Calculated properties

Formula, Case, Functional, Remark, net number of Rh atoms deposited per unit area per cycle at 200 °C [atoms/nm²], net number of Rh atoms deposited per unit area per cycle at 300 °C [atoms/nm²], net number of Rh atoms deposited per unit area per cycle at 400 °C [atoms/nm²]
"thermal ALD of Rh on Rh(100) from Rh(EtCp)(chd), then O3, then H2", "doses: 10 Pa for 2 s then 100 Pa for 10 s then 100 Pa for 10 s, with 5 s purges, chd: 1,3-cyclohexadiene", a mean-field microkinetic model on optB88-vdW//rev-vdW-DF2 (worse than guessing on published processes), "this model missed its lab check; the model has no sink for the precursor's carbon, so any that stays limits growth; saturation is unsure, as dense layers rebuild the surface; self-limited growth", 1.9, 2.7, 2.6